crystal & symmetry & system & method & remark & result \\
\hline
Ga$_6$Fe$_6$Y & Immm & - & r²SCAN & - & rms displacement along one axis at 0 K (Y) 0.038 Å; rms displacement along one axis at 0 K (Fe) 0.039 Å; rms displacement along one axis at 0 K (Ga) 0.042 Å \\
ZnPtSc & Cmcm & - & r²SCAN & - & vibrational free energy (50 K) 27 meV/atom; vibrational free energy (100 K) 23 meV/atom; vibrational free energy (200 K) 2 meV/atom; vibrational free energy (298 K) -31 meV/atom; vibrational free energy (600 K) -173 meV/atom; vibrational free energy (1000 K) -422 meV/atom \\
K2LiCoH6 & P-3m1 & at 300 K & r²SCAN & - & median speed (heat carriers along the best direction) 3.7 km/s; median lifetime (heat carriers along the best direction) 8.8 ps \\
CrScZnS$_4$ & Imma & - & r²SCAN & - & rms displacement at 298 K (Zn, a) 0.100 Å; rms displacement at 298 K (Zn, b) 0.090 Å; rms displacement at 298 K (Zn, c) 0.094 Å; rms displacement at 298 K (Sc, a) 0.084 Å; rms displacement at 298 K (Sc, b) 0.092 Å; rms displacement at 298 K (Sc, c) 0.093 Å \\
LaBiO4 & P21/c & - & r2SCAN+SOC & The undoped crystal's own electrons and holes change the coefficient by 10 μV/K or more up to 10¹⁸ per cm³ at 900 K, and the second set's often at heavier doping and lower temperature too. Those values hang on the gap, and on giving electrons and holes the same relaxation time. r2SCAN usually makes a gap too narrow. HSE06 gives these bands a gap of 2.23 eV & undoped conductivity over relaxation time (900 K) 0.0022 ×10¹⁸ per Ω m s \\
CaMgSe2 & R-3m & - & r²SCAN & - & electron Frohlich coupling 1.49; electron polaron binding 55 meV; electron polaron mass 0.59 m_e; hole Frohlich coupling 1.68; hole polaron binding 62 meV; hole polaron mass 0.78 m_e \\
orthorhombic bismuth trifluoride & - & free carriers (electrons) & r2SCAN+SOC & - & Seebeck coefficient at 300 K (doping 1e+18 per cm³) -701 μV/K; Seebeck coefficient at 300 K (doping 1e+19 per cm³) -503 μV/K; Seebeck coefficient at 300 K (doping 1e+20 per cm³) -306 μV/K; Seebeck coefficient at 300 K (doping 1e+21 per cm³) -127 μV/K \\
C$_{14}$H$_{14}$CdN$_4$S$_2$ & P2$_1$/c & - & r2SCAN+rVV10 & without LO-TO splitting & top optical phonon 3186 cm-1 \\
MnTl$_2$GeTe$_4$ & I-42m & at 300 K & r2SCAN+rVV10 & - & frequency below which heat is carried (50%) 23 cm-1; frequency below which heat is carried (90%) 85 cm-1 \\
Ba3ZnRu2O9 & P63/mmc & at 600 K & r²SCAN & - & median free path (heat carriers) 7.9 nm; median speed (heat carriers) 2.6 km/s; median lifetime (heat carriers) 3.0 ps \\
AlTi$_8$C$_4$ & I4/m & - & r²SCAN & - & percent change of axes for 1 percent of volume (a) 0.36; percent change of axes for 1 percent of volume (c) 0.27 \\
ordered PtSe$_{0.5}$S$_{1.5}$ & C2/m & - & r2SCAN+rVV10 & - & highest phonon frequency 349 cm-1; mean phonon frequency 229 cm-1; Debye temperature of the mean phonon frequency 440 K; widest phonon gap 52 cm-1; zero point energy 42.6 meV/atom; isochoric specific heat at 298 K 0.236 J/(g K) \\
Cs$_2$PaCl$_6$ (cesium hexachloroprotactinate(IV)) & Fm-3m & - & r2SCAN+rVV10 & - & vibrational free energy (50 K) 20 meV/atom; vibrational free energy (100 K) 12 meV/atom; vibrational free energy (200 K) -19 meV/atom; vibrational free energy (298 K) -61 meV/atom; vibrational free energy (600 K) -233 meV/atom; vibrational free energy (1000 K) -521 meV/atom \\
sulvanite-type copper tantalum telluride & - & - & r²SCAN & - & Frohlich mass (hole) 0.48 m_e; Frohlich mass (electron) 1.0 m_e \\
CsC$_8$ (cesium graphite) & P6/mmm & - & r²SCAN & - & phonon energy below which half of the resistivity at 77 K lies 4.2 meV \\
PdNaPS$_4$ & I4/mcm & - & r²SCAN & without LO-TO splitting & top optical phonon 583 cm-1 \\
chalcopyrite copper gallium sulfide & - & p-type carriers & HSE06+SOC & - & Seebeck coefficient at 900 K (doping 1e+18 per cm³) 738 μV/K; Seebeck coefficient at 900 K (doping 1e+19 per cm³) 540 μV/K; Seebeck coefficient at 900 K (doping 1e+20 per cm³) 345 μV/K; Seebeck coefficient at 900 K (doping 1e+21 per cm³) 168 μV/K \\
ordered BaAgSb$_{0.5}$P$_{0.5}$ & P-6m2 & at 600 K & r2SCAN+rVV10 & These force constants put the top of the spectrum at 240 cm⁻¹, where frozen waves give 228, so the fit is doubtful & median free path (heat carriers) 8.3 nm; median speed (heat carriers) 1.8 km/s; median lifetime (heat carriers) 4.7 ps \\
KAl2(PO4)2F·4H2O & Pba2 & - & r2SCAN+rVV10 & - & mean phonon frequency (K) 124 cm-1; mean phonon frequency (Al) 435 cm-1; mean phonon frequency (H) 1705 cm-1; mean phonon frequency (P) 660 cm-1; mean phonon frequency (O) 507 cm-1; mean phonon frequency (F) 353 cm-1 \\
C$_{16}$H$_{12}$Ag$_2$N$_8$ & P-1 & free carriers (electrons) & r2SCAN+SOC & The electrons are so heavy that they may hop rather than move in bands, which the calculation assumes & Seebeck coefficient at 600 K (doping 1e+18 per cm³) -705 μV/K; Seebeck coefficient at 600 K (doping 1e+19 per cm³) -506 μV/K; Seebeck coefficient at 600 K (doping 1e+20 per cm³) -307 μV/K; Seebeck coefficient at 600 K (doping 1e+21 per cm³) -94 μV/K \\
Zr3Pt4Sb4 & I-42m & holes & HSE06+SOC & - & Seebeck coefficient at 300 K (doping 1e+18 per cm³) 515 μV/K; Seebeck coefficient at 300 K (doping 1e+19 per cm³) 325 μV/K; Seebeck coefficient at 300 K (doping 1e+20 per cm³) 170 μV/K; Seebeck coefficient at 300 K (doping 1e+21 per cm³) 54 μV/K \\
BaMgS2 & Pmmn & at 600 K & r2SCAN+rVV10 & - & frequency below which heat is carried in 100 nm grains (50%) 74 cm-1; frequency below which heat is carried in 100 nm grains (90%) 271 cm-1 \\
BeZnGe$_2$N$_4$ & I-4 & - & r²SCAN & - & percent change of axes for 1 percent of volume (a) 0.36; percent change of axes for 1 percent of volume (c) 0.29 \\
Ca2ZrSnN4 & P2/m & - & r²SCAN & - & electron Frohlich coupling 1.16; electron polaron binding 76 meV; electron polaron mass 0.55 m_e; hole Frohlich coupling 1.37; hole polaron binding 91 meV; mean longitudinal polar phonon 65 meV \\